formula & space group & functional & remark & result & experimental value \\
\hline
RaGaBO4 & I-4 & HSE06 & - & calculated least direct gap 5.50 eV & - \\
GeCl$_3$ & R$\bar{3}$ & r²SCAN+D4 & without LO-TO splitting & top optical phonon 429 cm⁻¹ & - \\
Cs$_2$GeSe$_4$ & C2/m & r²SCAN+rVV10 & - & density 4.36 g/cm³; energy above competing phases -18 meV/atom; cohesive energy 3.29 eV/atom & Cs2GeSe4 (monoclinic): density = 4.34 g/cm³ (single crystal, calculated from X-ray cell) \\
Cu$_2$Tl$_2$SiS$_4$ & Ibam & r²SCAN+rVV10 & - & energy of formation -0.55 eV per atom & - \\
BaHgSbH & P4/nmm & phonons alone in PBEsol, at 300 K & - & mean free path of electrons at 300 K 9.0 nm & - \\
AgRb$_3$Cs$_2$Sb$_2$ & R3m & HSE06 & - & calculated band gap 1.53 eV & - \\
Ti$_2$Li$_2$CO$_2$ & R$\bar{3}$m & r²SCAN & - & energy of formation -1.96 eV per atom & - \\
brannerite cadmium metavanadate & - & G0W0 with spin-orbit coupling & - & calculated band gap 3.75 eV & - \\
AcBaTe$_2$ & R$\bar{3}$m & r²SCAN+rVV10 & - & energy of formation -1.94 eV per atom & - \\
CeRaO$_3$ & Pm$\bar{3}$m & r²SCAN & - & density 7.68 g/cm³; energy above competing phases 12 meV/atom; cohesive energy 6.15 eV/atom & - \\
La$_2$SeF$_4$ & R$\bar{3}$m & r²SCAN & - & energy of formation -4.03 eV per atom & - \\
Rh$_3$Zr$_3$Hf$_2$N & P6$_3$/mcm & a learned potential, quasi-harmonic to first order, on a structure that the potential relaxed and DFT didn't & - & mean linear thermal expansion at 300 K by a learned potential 8.8 10⁻⁶/K; mean linear thermal expansion from 300 to 1000 K by a learned potential 9.2 10⁻⁶/K; mean Grüneisen parameter at 300 K by a learned potential 2.03; thermal pressure coefficient at 300 K by a learned potential 4.65 MPa/K; thermal expansion along a at 300 K by a learned potential 6.0 10⁻⁶/K; thermal expansion along b at 300 K by a learned potential 6.0 10⁻⁶/K & - \\
PdTlPS$_4$ & P4$_2$/mcm & r²SCAN+rVV10 & without LO-TO splitting & top optical phonon 604 cm⁻¹ & - \\
Au$_4$Lu & I4/m & r²SCAN & - & energy of formation -0.62 eV per atom & - \\
LuKSe$_2$ & R$\bar{3}$m & HSE06 & - & calculated least direct gap 3.84 eV & - \\
MgLi$_2$O$_2$ & P$\bar{3}$m1 & r²SCAN+rVV10 & - & energy of formation -2.38 eV per atom & - \\